Simulation summary

With LDA, we obtain for a tantalum substitutional on vanadium (9-fold site) in AlV3 (P4/mmm) (16.7% Ta) a density of states within about 0.4 eV of the Fermi level of 0.804 states/eV per atom.
Calculations on a manganese substitutional on titanium in GaNb2Ti2C3 (P6_3/mmc) (25% Mn) with r2SCAN yield a density of states within about 0.4 eV of the Fermi level of 0.388 states/eV per atom, a spin polarisation near the Fermi level of -5.78 %, a net spin moment of the cell of 1.757 μB and a largest spin moment on one atom of 2.171 μB.
Calculations on Ag3Zn2Al6 (R-3m) with r²SCAN+D3(BJ)-ATM yield a density of states within about 0.4 eV of the Fermi level of 0.310 states/eV per atom.
Calculations on L21 Co2MnSi with PBEsol yield a density of states within about 0.4 eV of the Fermi level of 0.383 states/eV per atom, a spin polarisation near the Fermi level of 61.63 % and a largest spin moment on one atom of 2.934 μB. When it is measured, the ordered moment is 3.6 μB (L21, for Mn).